amorphous Si3N4, surface groups: 4.3 NH2/nm² + 4.3 NH/nm², HfCl4 adsorbed on a full inhibitor layer of pivalic acid (bound by tBuCOOH + NH2* → C5H9O2* + NH3; 3.4 per nm²), simulation cell cross-section 1.16 nm² / optB88-vdW//r²SCAN+rVV10 (remark: not checked against measurements; one patch of a glass that a learned potential made; the slab has a lower form) / molecular adsorption energy (negative if bound) -0.51 eV
amorphous SiO2 with 4.1 OH/nm², reaction O-H* + HfI4 → O-HfI3* + HI at a full inhibitor layer of acetic acid (bound by AcOH + OH* → C2H3O2* + H2O; 3.4 per nm²), less one molecule per cell,, simulation cell cross-section 1.45 nm² / r²SCAN+rVV10 (remark: an unconfirmed saddle; one patch of a glass that a learned potential made; the slab has a lower form) / d(H–I) of the reacting pair at the TS 1.76 angstrom / d(Hf–O) of the reacting pair at the TS 2.08 angstrom / d(O–H) of the reacting pair at the TS 1.45 angstrom / d(Hf–I) of the reacting pair at the TS 3.19 angstrom
gaseous [MoH5]2 / PBE0-D3(BJ) / dipole moment of the molecule, μ 0.06 D / highest occupied molecular orbital eigenvalue, ε_HOMO -7.74 eV / calculated HOMO–LUMO gap 4.91 eV / zero point energy 194.4 kJ/mol / standard molar entropy S°_m(298 K) 324 J/(mol K) / strongest infrared absorption peak, harmonic wavenumber 1821 1/cm
adsorbed BH3 on Rh(111) with preadsorbed B at 23.8 atoms/nm², cell cross-section 1.01 nm^2 / RPBE//rev-vdW-DF2 (remark: the same calculation in rev-vdW-DF2 missed its lab check on clean surfaces; the surface itself rearranges; the layer rearranges into a lower form than its reference; an adsorbed state may be short-lived; the layer has a lower arrangement that the search missed) / surface binding energy of the adsorbate, Eb (negative if bound) -1.74 eV / shift in adsorption energy vs. the clean surface (positive if weaker) 0.30 eV
SiCl(CH3)2* dissociation into SiClCH3* and CH3* on Cu(111) / harmonic transition-state theory on rev-vdW-DF2 (remark: this method missed its lab check on barriers) / log10 of the forward rate constant in s⁻¹ at 200 °C 0.2 / log10 of the forward rate constant in s⁻¹ at 300 °C 2.4 / log10 of the forward rate constant in s⁻¹ at 400 °C 3.9 / log10 of the reverse rate coefficient in s⁻¹ per surface site at 300 °C, for unit coverages of the reacting species 9.2
a single Co adatom on monolayer h-BN / r²SCAN+rVV10 (remark: this method missed its lab check on barriers) / hopping barrier along the easiest diffusion direction 0.135 eV
H-atom loss on electron ionization of gaseous TaHCl3 (products: TaCl3⁺ + H + 2 e⁻) / B2GP-PLYP-D3(BJ)//ωB97X-D3(BJ) (remark: not checked against measurements) / thermochemical threshold Eth(0 K) 10.28 eV
tetragonal (P42/nmc) phase of Hf0.5Zr0.5O2 doped with Zn on 3.12% of cation sites, with 1.56% of the O sites vacant for charge compensation, zero stress, one Zr16Hf15ZnO63 special quasirandom structure (SQS) / hybrid DFT (HSE06) (remark: not checked against measurements; the tetragonal cell is distorted, and is tetragonal only on average) / tr(ε∞)/3 4.53
isolated K⁰–Xe⁰ atom pair, lowest-energy electronic solution found, interaction potential in units of the bare nucleus–nucleus Coulomb energy / scalar-relativistic r²SCAN (remark: not checked against measurements) / screening function χ at an internuclear separation of 1.2 Å 0.00790 / screening function χ at an internuclear separation of 1.3 Å 0.00616 / screening function χ at an internuclear separation of 1.4 Å 0.00488 / screening function χ at an internuclear separation of 1.5 Å 0.00388 / screening function χ at an internuclear separation of 1.6 Å 0.00308 / screening function χ at an internuclear separation of 1.8 Å 0.00193
a regular Si-O bond near the interface of amorphous ZrO2 on amorphous SiO2, 1.4 Å into the amorphous SiO2 from interface 1, total charge 0, reaction: Si-O + H2 → Si-H + H-O / DFT (r2SCAN) (remark: one path at one site in one model; the products have a lower arrangement; only H's modes are counted; not checked against measurements) / ZPE correction to the forward barrier (H) 0.095 eV / ZPE correction to Ea,fwd with D in place of H 0.067 eV / zero-point correction to the reverse barrier with hydrogen -0.138 eV / zero-point contribution to the barrier of the back reaction with deuterium -0.098 eV / change in reaction energy due to zero-point energy, for hydrogen 0.233 eV / zero-point energy correction to the reaction energy, with deuterium 0.165 eV
reaction of HF(aq) with the low-k SiOCH model cluster Si(CH3)3-OH that cleaves the Si–O bond, 3 extra explicit H2O, [etchant] = 1 M, direct route, no adduct / ωB97M-V/SMD//B3LYP-D4 (remark: this method missed its lab check) / gas-phase electronic contribution to the activation free energy at 25 °C 231.4 kJ/mol / implicit-solvent correction to the activation free energy at 25 °C -174.8 kJ/mol / zero-point vibrational energy (ZPVE) contribution to the Gibbs energy of activation at 25 °C 0.5 kJ/mol / thermal enthalpy contribution to ΔG‡ at 25 °C 5.8 kJ/mol / entropic contribution (−TΔS‡) to the Gibbs free energy of activation at 25 °C 34.6 kJ/mol
isolated Sc⁰–Rh⁰ atom pair, lowest-lying state found, measured from the free-atom dissociation limit / scalar-relativistic ωB97M-V (remark: not checked against measurements) / E_int at R = 0.6 Å 930.0 eV / E_int at R = 0.7 Å 529.7 eV / E_int at R = 0.8 Å 300.4 eV / E_int at R = 0.9 Å 174.7 eV / E_int at R = 1 Å 103.6 eV / E_int at R = 1.1 Å 61.48 eV
aqueous Si-N bond scission in Si(NHSiH3)2(NH2)-NH2 (a cluster representing silicon nitride) by HF in the presence of H3O⁺, associative mechanism, 3 additional explicit waters, preformed etchant complex at 1 mol/L / PBE0-D3(BJ)/SMD//B3LYP-D4 (remark: this method missed its lab check; the change with temperature is unreliable; rough, as its top isn't a saddle; ωB97M-V's Si-N barriers are far below those from measured etch rates) / log10 of the Eyring rate constant per bond (s⁻¹) at 80 °C and 1 M preassociated etchant 6.7
Cl_O in a-InGaZnO4, O site, original bond lengths Zn–O 1.97 Å, Ga–O 2.01 Å, In–O 2.11 and 2.54 Å, EF at the CBM, referenced to ½Cl2 and ½O2 / HISS (remark: a learned potential made the glass; not checked against measurements; one site in one model) / formation energy of the defect in the +1 charge state 1.94 eV
Al(CH3)* on Ir(111), cell cross-section 1.03 nm^2 / rev-vdW-DF2 (remark: not checked against measurements; a forced packing, past saturation) / average formation energy per adsorbate with respect to solid Al, CH4 gas and H2 gas, 11.6 adsorbates/nm² -0.72 eV
gaseous GeH2Et, name: ethyldihydridogermanium / binary-encounter-Bethe (BEB) theory on Hartree-Fock orbitals with an ωB97M-V threshold (remark: not checked against measurements) / total electron-impact ionization cross section Q_ion(8 eV) 0.0105 Å² / total electron-impact ionization cross section Q_ion(10 eV) 0.366 Å² / total electron-impact ionization cross section Q_ion(12 eV) 0.763 Å² / total electron-impact ionization cross section Q_ion(15 eV) 1.91 Å² / total electron-impact ionization cross section Q_ion(20 eV) 4.23 Å² / total electron-impact ionization cross section Q_ion(30 eV) 7.46 Å²